Simulation summary

compound; system; method; remark; result
the transition state in the aqueous oxidation of the Ge-H bond of GeH2(SiH3)-H (a cluster model of SiGe) by peracetic acid with HF; "3 further explicit waters, etchant at 1 mol/L, its parts already together, one-step oxidation; at this point: Ge-O forms, H-O forms, Ge-H breaks and O-O breaks"; ωB97M-V/SMD//B3LYP-D4; probably too high, as this functional overestimates saddles with a long O-O bond; "WBI(Ge–H_leaving) 0.67; IAO-derived charge of the germanium center 0.28 e; IAO charge on the leaving H 0.02 e; Wiberg bond index (WBI) for the incipient Ge–O bond 0.12"
the second transition state in the aqueous cleavage of the Ge-H bond of GeH(GeH3)2-H (a cluster model of germanium) by NH2O⁻; "3 further explicit waters, etchant at 1 mol/L, associative path; at this point: Ge-H breaks and 2 H transfers"; ωB97M-V/SMD//B3LYP-D4; -; "WBI(Ge–H_leaving) 0.18; IAO-derived charge of the germanium center 0.48 e; IAO charge on the leaving H -0.30 e"